Computed values

At the transition-state theory on r2SCAN+rVV10 level, H2 adsorbed on AlN(0001) (3 NH₂ + 1 NH₃ on every four surface Al atoms) with the surface product of N-H* + MoCl₅ → N-MoCl₄* + HCl (1.00 nm² supercell) (remark: not checked against measurements; the polar slab has an unscreened field; the precursor's own reaction is doubtful) shows a log₁₀ of the Arrhenius prefactor for desorption of the intact molecule, in s⁻¹, at 250 °C of 12.1, a log10 k_des (k_des in s⁻¹) for desorption of the intact molecule at 250 °C of 12.9, a log10 k_des (k_des in s⁻¹) for desorption of the intact molecule at 350 °C of 12.7 and a log10 k_des (k_des in s⁻¹) for desorption of the intact molecule at 450 °C of 12.6.
According to r2SCAN+rVV10, one N2 molecule in hydrogenated amorphous silicon nitride (SiN:H) with 20% H (modelled as Si44N62H26) (at one cell's lowest site, centred 2.13 Å from the nearest atom of the undisturbed glass, closest contact N to H 2.11 Å) (remark: not checked against measurements; the glass is a bond-switching model; for the intact gas, which may also react with the glass) has a solution energy (relative to the free gas, negative if bound) of 0.43 eV and a zero-point energy (ZPE) contribution to the energy of solution of 0.05 eV.
At the ωB97M-V//r2SCAN+rVV10 level, NF3 adsorbed on bare β-Ga2O3(010) (coverage 0.73 per nm², intact) (remark: not checked against measurements; the surface is metastable, as it has a lower form; at best metastable, as a reacted form is lower in r2SCAN+rVV10) shows an Ead (negative values indicate attraction to the surface) of -0.48 eV.
At the DFT-HSE06 level, yttrium-site zirconium in cubic Y₂O₃ [Ia3̄, #206] (8a site, CN = 6 (O), d_avg = 2.28 Å) (remark: a lower state may be missing; this method missed its lab check on levels) shows an E_ZPL (hole capture, initial charge 0) of 5.05 eV, a relaxation energy for hole capture in charge state 0 of 1.21 eV, an average phonon energy for hole capture in charge state 0 of 57 meV, a Huang–Rhys factor S (lower bound, hole capture, q = 0) of 21.2, a classical activation barrier to radiationless hole capture at a centre of charge 0 of 3.05 eV and a peak emission energy Eem for hole capture at charge 0 (if radiative) of 3.84 eV.
According to LAK on r2SCAN geometries, an O atom (bonded to 2 Ga and 1 Zn; to 2 Ga and 2 Zn without the defect; 2.34 Å from the defect) at interstitial H (charge +1; as a hydroxyl; nearest metals Zn at 2.5 Å, Zn at 2.5 Å, Zn at 2.7 Å, Zn at 2.9 Å and Zn at 3.2 Å) in amorphous ternary oxide containing gallium and zinc in a mole ratio of 1 to 2 (remark: such values missed their lab check; a learned potential made the glass; includes a lasting rearrangement of the glass; the sign means little, as η is near 1) has a C_Q(¹⁷O) of -3.32 MHz.
At the PBE0-D3(BJ) level, gaseous TiCl2(NMe2)2 shows a dipole moment of 4.34 D, a highest occupied molecular orbital eigenvalue, ε_HOMO of -6.96 eV, a theoretical HOMO-LUMO energy gap of 5.06 eV, a ZPVE of 437.5 kJ/mol, a standard molar entropy at 298 K of 497 J/(mol K) and a harmonic wavenumber of the strongest infrared band of 2998 1/cm.
According to RPBE ΔSCF on r2SCAN+rVV10 geometries, a C atom (in C9H10O3Ru; bonded to 3 C, and to Ru of the surface) of reacted tricarbonyl(2,3-dimethylbutadiene)ruthenium (split into C8H10O2Ru (on Ru) and CO (on Ru)) on clean Ru(0001) (adsorbed at an areal density of 0.99/nm²) (remark: its lab check passed, but had no case like this; other products may be lower) has a C 1s binding energy (referenced to the Fermi level, calibrated to one measured line) of 284.36 eV.
At the DD-r2SCAN level, hafnium-site strontium complexed with a hydrogen interstitial defect in monoclinic HfO₂ [P2₁/c, #14] (spin magnetic moments of 1 and 0 μB in charge states 0 and -1, respectively) (remark: one charge is never the lowest (negative U); such values missed their lab check) shows a vertical emission energy for radiative electron capture at charge state 0 of 3.50 eV.
According to DFT-HSE06, silicon-site boron complexed with silicon-site carbon in beta-Si₃N₄ (charge +1, spin 1, about Cs symmetry, nucleus: N with 1 B at 1.57 Å and 2 Si at 1.73 Å, 2.45 Å from the atom with the most spin, mean of 2 alike) has a local p-channel spin population (PAW-sphere projection) of 0.068 electrons.
At the r2SCAN+rVV10 level, MeOH adsorbed on fluorinated rutile TiO2(110), with 5.2 terminal F and 5.2 bridging F per nm² (adsorbed as the whole molecule, 0.87 per square nanometre) (remark: the surface is metastable, as it has a lower form) shows a shortest O-Ti bond length between adsorbate and surface of 2.18 Å, a shortest H-bond distance r(H···F), adsorbate O-H donor of 1.71 Å, a largest O-H bond length change upon adsorption of 0.021 Å, a largest C-O bond length change upon adsorption of 0.019 Å and a largest C-H bond length change upon adsorption of -0.007 Å.
According to r2SCAN-D4//ωB97X-D3(BJ), the reactant-side complex in the vapor-phase reaction between Si(CH₃)₃(OCH₃) and Si(OH)(OSiH₃)₃ (product Si(CH₃)₃(OSi(OSiH₃)₃), byproduct CH₃OH) (singlet; second reactant: a molecular model of a lone silanol; surface modeled: silica) (remark: not checked against measurements) has a H_rel (298 K, separated reactants as zero) of -43.6 kJ/mol.
At the harmonic transition-state theory on rev-vdW-DF2 level, the CHNH₂* fragmentation step giving NH₂* + CH* on a TiN(100) slab with an N/Ti mixed termination (remark: this method missed its lab check on barriers) shows a log10 k_fwd (s⁻¹) at 200 °C of 4.3, a log10 k_fwd (s⁻¹) at 300 °C of 6.0, a log10 k_fwd (s⁻¹) at 400 °C of 7.2 and a log10 of the reverse rate constant in s⁻¹ at 300 °C, per site at unit coverages of 5.9.